DFT results

HSE06 + transition-state theory with r2SCAN prefactors gives H interstitial in amorphous InGaZnO4 (cooling rate 3 K/ps) (sample-averaged) (remark: a learned potential made the glass; the activation energy is too high, to judge by measurements) a base-10 logarithm of the defect diffusivity in cm²/s at 100 °C, Fermi energy at the conduction band edge, with trapping at charge -1 of -17.9, a base-10 logarithm of the defect diffusivity in cm²/s at 200 °C, Fermi energy at the conduction band edge, with trapping at charge -1 of -14.4, a base-10 logarithm of the defect diffusivity in cm²/s at 300 °C, Fermi energy at the conduction band edge, with trapping at charge -1 of -12.1 and a base-10 logarithm of the defect diffusivity in cm²/s at 400 °C, Fermi energy at the conduction band edge, with trapping at charge -1 of -10.5.

r2SCAN gives the complex formed by a Si antisite on the N site and O in an interstitial position in beta-Si3N4 (N site (3 × Si, 1.73–1.74 Å), q = -3) a N Bader charge (one atom, 3.6 Å from the defect center) of -2.29 e and a Si Bader charge (one atom, 3.8 Å from the defect center) of 3.07 e.

RPBE at r2SCAN's lattice predicts that C on Si's site next to Zr on Si's site in α-quartz SiO2 (P3221) (charge 0, C1 symmetry, local vibrational mode: the 2nd highest of 5, mainly a stretch of O-C, in a phonon gap) (remark: its lab check passed, but had no case like this; the structure may be metastable in r2SCAN) has a harmonic vibrational frequency of 975 cm⁻¹.

PBEsol predicts that the band of the antisymmetric Si-H stretch of SiH3 bonded to Ge (4 modes per cell) at the reacting site after the step Si2H6(g) → SiH3* + SiH3* (at neighbouring atoms of two dimers in one row (bare Ge and bare Ge)) on Si(001)-(2×1) slab with the remaining surface sites passivated by hydrogen (in-plane cell area of 2.4 nm²) (remark: the product may have lower forms) has a mean bond distance of the stretching bonds of 1.499 Å.

HSE06 ΔSCF on r2SCAN geometries gives a substitutional Mg impurity at the Hf site in m-HfO2 (charge -2, atom: Hf with 7 O at 2.00 to 2.30 Å, 3.2 Å from the defect) (remark: such values missed their lab check, which had only other elements; the frozen core may make Hf's shifts 10 to 20% too large) a binding-energy shift of the Hf 4f photoemission peak from its position in the defect-free material of -0.59 eV.

rev-vdW-DF2//r2SCAN+rVV10 gives the reaction [C6H6N]* + Ru(cymene)(chd) → [C6H6N]Ru(cymene)* + chd (Ru(cymene)(chd) = (1,3-cyclohexadiene)(p-cymene)ruthenium) at a full inhibitor layer of aniline (bound by aniline → C6H6N* + ½ H2; 1.9 per nm²), less one molecule per cell, on bare Ru(0001) (1.57 nm² cell) (remark: not checked against measurements; crowded by its periodic images; from a constrained structure, not a true saddle) an energy barrier with respect to the adsorbed state of 1.68 eV.

r2SCAN+rVV10//rev-vdW-DF2 gives the reaction MoO(C2H5)Cl3* → MoOCl3* + C2H5* on Mo(110) (remark: the same calculation in rev-vdW-DF2 missed its lab check; only an estimate, as no saddle converged) an intrinsic activation energy of the surface step, from the adsorbed reactant of 0.26 eV.

r2SCAN+rVV10 predicts that H2O adsorbed on a full inhibitor layer of 3-hexyne (bound by hexyne + H* → C6H11*; 3.0 per nm²) on hydroxylated monoclinic ZrO2(-111) with 4.5 bridging OH nm⁻² (A = 1.33 nm² per cell) (remark: this method missed its lab check on layers' densities and losses) has a molecular adsorption energy (negative if bound) of -1.25 eV.

HSE06 on r2SCAN geometries predicts that an In atom (bonded to 5 O; 2.81 Å from the defect) at interstitial H (charge -1; as a hydroxyl; nearest metals In at 2.5 Å, In at 2.6 Å, In at 2.8 Å, In at 2.8 Å and Zn at 3.4 Å) in amorphous mixed oxide of indium, gallium and zinc in the atomic proportions 10:1:1 (remark: such values missed their lab check, which had only other elements; a learned potential made the glass; it may ionize in a larger cell; metals trap two of the electrons, and in HSE06 such forms are almost never as stable as charge +1) has a ¹¹⁵In nuclear quadrupole coupling constant (C_Q) of -363 MHz.

HSE06 on r2SCAN geometries predicts that an O atom (bonded to 3 Ga; to 4 Ga without the defect; 3.31 Å from the defect) at interstitial H (charge +1; as a hydroxyl; nearest metals Ga at 2.4 Å, Ga at 2.5 Å, Ga at 2.6 Å, Ga at 2.7 Å and Ga at 3.2 Å) in amorphous Ga2O3 (remark: such values missed their lab check; a learned potential made the glass) has an oxygen-17 quadrupolar coupling C_Q of 3.95 MHz.

HSE06 gives an undercoordinated As with one dangling bond, two bonds to Ga and one to Al near the interface of Al2O3-capped, As-terminated GaAs(001) (1.0 Å into the GaAs from interface 2, the lower As-terminated (001) face of GaAs against Al2O3, total charge 0, reaction: As-H → bare As + H in a nearby bond) (remark: one path at one site in one model; the bonds that change differ from those named; the products have a lower arrangement; not checked against measurements) a reverse barrier of 0.51 eV and a ΔE_rxn of 1.18 eV.

rev-vdW-DF2 predicts that surface-bound MoO2 on (10-11)-oriented hexagonal MoSi2 with silicon termination (remark: this method missed its lab check on binding energies) has a Gibbs free energy change on adsorption (harmonic) at 200 °C and 10 Pa of -4.52 eV, a Gibbs free energy change on adsorption (harmonic) at 300 °C and 10 Pa of -4.22 eV and a Gibbs free energy change on adsorption (harmonic) at 400 °C and 10 Pa of -3.93 eV.